Simulation summary

With PBE+D3(BJ), we obtain for O1-nickel dioxide (P-3m1) ((0001) plane strained biaxially by +1.5%) a strain energy of 5.103 meV per atom and an average in-plane stress (σ_xx + σ_yy)/2 (tensile > 0) of 5.537 GPa.